When Ni_Al at the Σ3 (112)[1-10] STGB in CsCl-type NiAl (most stable site, 1 antisite per 0.80 nm²) is calculated with r²SCAN, the d_min(Ni-Al) at the antisite atom is 2.37 Å, the shortest Ni-Ni bond length at the antisite atom is 2.47 Å, the Bader charge on the Ni antisite atom is -0.54 e and the Voronoi atomic volume of the antisite Ni atom is 11.9 Å3.